Simulation summary

As2Be2Zn (space group P3m1)
functional: DFT (PBEsol)
ρ_calc: 4.524 g/cc
avg. NN distance r_NN: 2.230 angstrom
a: 3.779 angstrom
length of lattice vector c: 6.923 angstrom
average first-shell bond length around the Be site: 2.617 angstrom

AsGa4In2NP4 (space group P1), -0.5% biaxial strain parallel to (100)
functional: HSE06 hybrid DFT
computed VBM–CBM gap: 1.09 eV

Na6OPo2 (space group P-3m1)
functional: PET-MAD-S 1.6 (machine-learned potential)
remark: without LO-TO splitting
maximum zone-center phonon frequency (no LO-TO splitting): 355 1/cm

SiZn2 (space group Fm-3m)
functional: vdW-DF3-opt1
enthalpy of formation: 0.14 eV per atom